DFT results

When Mg3Cu3S4Te2 (No. 156) is calculated with SCAN, the theoretical Eg is 0.00 eV.
We ran MACE-MPA-0 (machine-learned potential) on YHSSe (P21/m) and found that its formation energy from the elements is -1.29 eV per atom.
When ordered Hg0.25Mg0.75Se (No. 215) is calculated with DFT (PBEsol), the hole eff. mass (directional harmonic avg.) is 0.351 m0, the polycrystalline shear modulus in the Voigt-Reuss-Hill approximation is 14.62 GPa, the isotropic Young's modulus in the Voigt–Reuss–Hill (VRH) scheme is 39.82 GPa, the stiffness matrix element C11 is 59.12 GPa and the stiffness matrix element C12 is 42.64 GPa.
We ran DFT (PBEsol) on Pd3B (No. 182) and found that its ρ(300 K) is 9.9 micro-ohm cm. When Pd3B (Pnma) is measured, the resistivity is 10 μΩ cm (293 K).
When InSn (No. 123) (pressure: 2 GPa) is calculated with DFT (PBEsol), the lowest optical-branch frequency at the BZ center (negative for an imaginary mode) is 27.77 cm-1.
When rhombohedral lanthanum ferrite (-1.2% equibiaxial strain in (0001)) is calculated with vdW-DF-C09, the total magnetic moment per atom is 0.67 μB per atom. Experiment gives unstrained LaFeO3 (orthorhombic perovskite, Pnma) a saturation moment per atom of 0.0088 μB (single crystal, in a saturating field, weak ferromagnetic moment of canted antiferromagnet).
When Mn3FeNi2Al6 (No. 65) is calculated with DFT (PBEsol), the electronic density of states near the Fermi level (within about 0.4 eV) is 0.530 states/eV per atom, the near-EF spin polarization is -27.06 %, the polycrystalline shear modulus in the Voigt-Reuss-Hill approximation is 93.82 GPa, the isotropic Young's modulus in the Voigt–Reuss–Hill (VRH) scheme is 235.1 GPa, the ω_max(Γ) of the simulation cell is 375.7 cm-1 and the maximum site-projected spin moment is 2.214 μ_B.
When SrCdIn2Ge (I4mm) is calculated with SevenNet-l3i5 (machine-learned potential) (remark: doubtful: it relaxed to a cell whose proportions differ from the given one's by over 8%), the V/N is 27.4 Å³ per atom.
When Zr2CuP (No. 38) is calculated with r2SCAN meta-GGA, the electronic density of states near the Fermi level (within about 0.2 eV) is 0.544 states/eV per atom, the average Fermi velocity is 4.146 10⁵ m/s, the Drude plasma energy ħω_p averaged over directions is 3.920 eV and the product of resistivity and electron mean free path, averaged over directions is 14.02 10⁻¹⁶ Ω m².
We ran r2SCAN meta-GGA on LuZnAsO (R-3m) and found that its theoretical minimum direct energy gap is 0.830 eV.
When RuPb4P4 (No. 1) is calculated with rSCAN (remark: doubtful: it includes the strain energy of another functional's geometry), the formation energy from the elements is 0.04 eV per atom.
We ran HSE06 hybrid DFT on InGaAlN3 (No. 8) and found that its formation energy from the elements is -0.62 eV per atom.